DFT results

| Formula | Case | Method | Remark | Result |
|---|---|---|---|---|
| Si(111) terminated with one H per outermost Si atom | etch step H(g) → H (on the site's own Si), with the surface's Si-Si (the named bond) parted, which frees SiH2(OH)2 (the first reaction of H• near the Si-Si back bond of (*Si)SiH(OH)2), 1.15 nm² surface cell | transition-state theory on r2SCAN+rVV10 | this method missed its lab check on barriers; another bond may react more easily; semilocal DFT tends to lower or remove radicals' barriers | log10 of the gas-surface reaction rate per open site in s⁻¹ at 1 Torr and 25 °C, gas phase as the initial state 4.0; log10 of the gas-surface reaction rate per open site in s⁻¹ at 1 Torr and 250 °C, gas phase as the initial state 4.3; log10 of the gas-surface reaction rate per open site in s⁻¹ at 1 Torr and 600 °C, gas phase as the initial state 4.5 |
| amorphous SiO2 with 4.1 OH per nm² | reaction O-Si(nPr)Cl2* + H2O → O-Si(nPr)Cl(OH)* + HCl (co-reactant's ligand exchange; following O-H* + Si(nPr)Cl3 → O-Si(nPr)Cl2* + HCl; the grafted Si is bonded to one O of the surface), 1.45 nm² cell | transition-state theory on rev-vdW-DF2//r2SCAN+rVV10 | r2SCAN+rVV10 missed its lab check on barriers; a lower path may exist; one patch of a glass that a learned potential made | common logarithm of the barrier-crossing frequency per free site, in s⁻¹, from the gas at 1 Torr and 100 °C -3.8; common logarithm of the barrier-crossing frequency per free site, in s⁻¹, from the gas at 1 Torr and 200 °C -2.8; common logarithm of the barrier-crossing frequency per free site, in s⁻¹, from the gas at 1 Torr and 300 °C -2.1; common logarithm of the barrier-crossing frequency per free site, in s⁻¹, from the gas at 1 Torr and 400 °C -1.6; log10 of the surface reaction rate constant in s⁻¹, starting from the adsorbed state, at 100 °C 1.0; log10 of the surface reaction rate constant in s⁻¹, starting from the adsorbed state, at 200 °C 3.3 |